DFT results

When one Pt atom on a free-standing h-BN monolayer with a four-atom vacancy (one B atom plus its three nearest neighbors removed) (at its final position after adsorption) is calculated with r²SCAN+rVV10 (remark: this method missed its lab check), the atom–sheet distance, measured from the sheet's mid-plane is 0.00 Å. We ran r²SCAN+rVV10 on one manganese atom on an unsupported, defect-free monolayer of GaS (at the preferred binding site) and found that its atom–sheet distance, measured from the sheet's mid-plane is 0.01 Å, its Bader charge of Mn is 0.29 e, its Hirshfeld magnetic moment of Mn is 2.90 μ_B, its total magnetization is 3 μ_B and its minimum Mn–Ga distance is 2.44 Å. We ran r²SCAN+rVV10 on Na single atom + V_Se(top) + V_Se(bottom), same column, in free-standing 1H-MoSe2 monolayer (TS for passing through the sheet) and found that its atom–sheet distance, measured from the sheet's mid-plane is 0.00 Å, its Bader charge of Na is 0.75 e, its Hirshfeld magnetic moment of Na is 0.01 μ_B, its total magnetization is 1 μ_B, its minimum Na–Mo distance is 2.54 Å and its E_def of the sheet is 3.34 eV. When one Mn atom on free-standing pristine monolayer GaSe (at the transition state for passing through) is calculated with r²SCAN+rVV10, the atom–sheet distance, measured from the sheet's mid-plane is 0.91 Å, the Bader charge of Mn is 0.58 e, the Hirshfeld magnetic moment of Mn is 3.26 μ_B, the total magnetization is 3 μ_B, the minimum Mn–Ga distance is 2.31 Å and the minimum Mn–Se distance is 2.59 Å.